Simulation summary

Crystal; Symmetry; System; Method; Remark; Result
Ti2GaN; R3m; -; DFT (r2SCAN); -; "basal-plane ρe-ph at 300 K 18.89 uOhm cm; c-axis electron-phonon resistivity at 300 K 44.33 uOhm cm; total EPC strength λ 0.304; 300 K electron mean free path 6.492 nm"
hexagonal perovskite BaNiO3; -; (0001)-plane biaxial strain: +3%; r2SCAN50; -; calculated band gap Eg 6.1 eV
Ga3AlBN5; R3m; -; PET-MAD-S 1.6 (machine-learned potential); -; formation energy -0.8 eV/atom
cobalt nickel boride (CoNiB2); Pmn2_1, No. 31; -; PET-OMat-S (machine-learned potential); -; volume per atom 8 Å^3/atom
MgPbSn4Se3S3; P2/m; -; DFT (r2SCAN); doubtful: the cell and its end members may not have kept one structure; ΔE_mix vs. P2/m MgPbSn4Se6 and P2/m MgPbSn4S6 6.098 meV atom⁻¹
barium selenide (BaSe3); P4/mbm, No. 127; -; rev-vdW-DF2; -; "longitudinal wave velocity of the polycrystalline aggregate 3.797 km s⁻¹; polycrystalline transverse sound velocity 2.196 km s⁻¹; Debye temperature from elastic wave velocities 239.6 K"
ordered Ge0.8Sn0.2Te; Immm, No. 71; -; PET-OMAD-S (machine-learned potential); -; formation energy -0.1 eV/atom
CsLiSnBr5Cl; P1; -; DFT (PBEsol); -; formation energy -1.3 eV/atom